Computed values

crystal  symmetry  system  functional  remark  result
MgCdSSe  Pmc21  (010) surface, 21.5 Å film  HSE  -  average nearest-neighbour interatomic distance 2.506 Å; slab thickness d between the centres of the outermost atoms 19.57 Å; smallest interatomic separation 2.451 Å
CuIn5S4Se4  P-42m  antimony incorporated on the selenium sublattice (SbSe), 1-in-8 replacement  r2SCAN+rVV10  -  energy of substitution 1.85 eV
ZrTeS4  P2/m  -  DFT-LDA  doubtful  average electron effective mass 0.43 m_0
MgZr3Pd12  P4/mmm  -  r2SCAN+SOC  -  mean density of states in a window of roughly ±0.4 eV centred on E_F 0.346 states/eV per atom
SrBiO2Cl  P21/m  neutral Cl vacancy, 30-atom cell  GGA-PBEsol  -  net magnetic moment of the simulation cell (spin only) 1 μB; largest single-site spin moment (m_max) 0.031 μB
YbIr  -  film, in (110) orientation,, thickness ≈ 12 Å, Co substituted for the outermost Ir  HSE12  -  theoretical bandgap 0.00 eV
CuRhF6  R-3  neutral Rh-on-Cu antisite, 32-atom cell  r²SCAN  -  net magnetic moment of the simulation cell (spin only) 6 μB; largest single-site spin moment (m_max) 0.933 μB
BaAl2S4 (barium thioaluminate)  I422  (100) facet, film 11.5 angstroms in thickness  GGA-PBEsol  -  E_surf 0.25 J/m2
Cs3Ag2Cl3Br2  I4/mmm  (100) facet, film 10.2 angstroms in thickness  GGA-PBEsol  -  theoretical lowest direct band-gap energy E_dir 2.597 eV
211 MAX phase Ta2AlC  -  -  vdW-DF3-opt1  doubtful: it includes the strain energy of another functional's geometry  formation energy from the elements -0.58 eV atom⁻¹
Hf5In  P-62m  -  HSE12  -  mean density of states in a window of roughly ±0.2 eV centred on E_F 0.446 states/eV per atom
ordered Cs1.5K1.5As  R-3m  -  SevenNet-l3i5 (machine-learned potential)  -  cell volume per atom 50.6 Å3/atom
ordered In0.25Ga0.75P0.25As0.75  R3m  (11-20) facet, film 8.1 angstroms in thickness  AM05  -  CBM depth below vacuum 3.75 eV
IrRhZnGa  F-43m  (110) facet, film 6.3 angstroms in thickness  HSE12  doubtful  work function φ 4.76 eV
ordered Cd0.2Hg0.8Se  I-4  -  r²SCAN  -  formation energy from the elements -0.34 eV atom⁻¹
Pd2Au2Cu  C2/m  (110) facet, film 14.1 angstroms in thickness  HSE  doubtful: it includes the strain energy of another functional's geometry  E_surf 1.37 J/m2
alpha-Ga2O3  R-3c  (0001) surface, 4.5 Å film  rSCAN  doubtful: it includes the strain energy of another functional's geometry  E_surf 1.34 J/m2
Ti6Ta2Mo  P-3  -  HSE  -  mean density of states in a window of roughly ±0.2 eV centred on E_F 0.573 states/eV per atom
Mn2Sn3O8  C2/m  (100) facet, film 10.0 angstroms in thickness  MACE-MPA-0 (machine-learned potential)  -  E_surf 0.57 J/m2
16H polytype of CdI2  P63mc  sheet, 2 layers  HSE06+BSE  -  E_B of the lowest-lying direct exciton 0.780 eV; first bright exciton energy E_X 3.164 eV
Sc5PSe4  I4/m  (100) facet, film 4.3 angstroms in thickness  HSE03  -  work function φ 2.98 eV
Mg2Ga2Al3  C2/m  (100) surface, 9.5 Å film  GGA-PBEsol  -  mean density of states in a window of roughly ±0.2 eV centred on E_F 0.298 states/eV per atom
Ga2TeSe  -  neutral Te vacancy in a sheet, 32-atom cell, from the pure elements  PET-OMat-S (machine-learned potential)  -  formation energy 2.14 eV
Al4TeS3  Pm-3m  -  r²SCAN  -  formation energy from the elements -0.37 eV atom⁻¹
LaGa  C2/c  tin incorporated on the gallium sublattice (SnGa), 1-in-14 replacement  HSE  doubtful: it includes the strain energy of another functional's geometry  energy of substitution -0.58 eV
NiCu3Al6  P3m1  (11-20) facet, film 8.2 angstroms in thickness  PET-OMat-S (machine-learned potential)  -  E_surf 1.19 J/m2
Sc4AlN5  I4/m  neutral Sc vacancy, 30-atom cell  AM05  doubtful: the moment doesn't fit the electron count, so bands are partly filled on this k-mesh  net magnetic moment of the simulation cell (spin only) 0.772 μB; largest single-site spin moment (m_max) 0.156 μB
Ag2GaBS4  I-4  (100) surface, 11.0 Å film  HISS  doubtful: it includes the strain energy of another functional's geometry  E_surf 0.75 J/m2
Y2NiN2  I4/mmm  (001) surface, 11.9 Å film  DFT-LDA  doubtful: it includes the strain energy of another functional's geometry  E_surf 1.99 J/m2
MgCu4Sn-type MgYNi4  -  neutral missing magnesium atom (VMg), 24 atoms/cell  PBEsol+DMFT  -  largest long-lived d-shell local moment in the paramagnetic state 0.147 μB; largest instantaneous d-shell moment m_inst 1.008 μB
Sr2PdNi3Sn4  P-4m2  neutral tin interstitial (Sn_i), 30 atoms/cell  GGA-PBEsol  -  mean density of states in a window of roughly ±0.4 eV centred on E_F 0.538 states/eV per atom
Sb3AsSe6  P21/m  2D sheet, 1L  HSE06+D3  -  theoretical bandgap 1.22 eV